{"compound": "manganese metagermanate ilmenite", "system": "-2% uniaxial strain along [0001]", "method": "PBEsol", "mean transverse strain ε_trans [%]": 0.518}
{"compound": "Mo2S3Se", "space_group": "P3m1", "system": "-1% uniaxial strain along [1-100]", "method": "PBE+D3(BJ)", "mean transverse strain ε_trans [%]": 0.184}
{"compound": "Ni5Cu3In4", "space_group": "P3m1", "system": "+1% uniaxial strain along [0001]", "method": "PBEsol", "mean transverse strain ε_trans [%]": -0.252}
{"compound": "IrPd2NiGe2", "space_group": "P-4m2", "system": "-0.8% uniaxial strain along [001]", "method": "PBE", "mean transverse strain ε_trans [%]": 0.324}
{"compound": "In2AsP", "space_group": "P-4m2", "system": "+2% uniaxial strain along [001]", "method": "PBE", "mean transverse strain ε_trans [%]": -0.666}
{"compound": "MgSnSeTe", "space_group": "P4/mmm", "system": "-1.5% uniaxial strain along [110]", "method": "PBE", "mean transverse strain ε_trans [%]": 0.242}
{"compound": "rutile iron difluoride", "space_group": "P42/mnm", "system": "+0.5% uniaxial strain along [001]", "method": "PBE", "mean transverse strain ε_trans [%]": -0.202}
{"compound": "Fe2Co3Ni2", "space_group": "I4mm", "system": "+2.4% uniaxial strain along [110]", "method": "PBE", "mean transverse strain ε_trans [%]": -0.960}
{"compound": "Mo3Cr3Si2", "space_group": "R32", "system": "-3% uniaxial strain along [0001]", "method": "PBEsol", "mean transverse strain ε_trans [%]": 0.893}
{"compound": "α-BIBO", "space_group": "C2", "system": "-2.4% uniaxial strain along [001]", "method": "PBEsol", "mean transverse strain ε_trans [%]": -0.207}
{"compound": "AuAg9InSn", "space_group": "P4mm", "system": "-1% uniaxial strain along [001]", "method": "r2SCAN", "mean transverse strain ε_trans [%]": 0.383}
{"compound": "TiSSe", "space_group": "P-3m1", "system": "+1% uniaxial strain along [1-100]", "method": "PBE+D3(BJ)", "mean transverse strain ε_trans [%]": -0.186}